Simulation summary

- TiIr$_4$Zn$_2$Ga [P4/mmm], Mo-on-Ti substitution ($\mathrm{Mo_{Ti}}$), sublattice concentration 1/4: vdW-DF2 density of states within about 0.4 eV of the Fermi level 0.360 states/eV per atom
- Ba$_3$Bi$_4$O$_{12}$ [Im-3], neutral native Bi interstitial ($\mathrm{Bi_{i}}$), 38 atoms/cell: DFT (PBEsol) density of states within about 0.4 eV of the Fermi level 0.085 states/eV per atom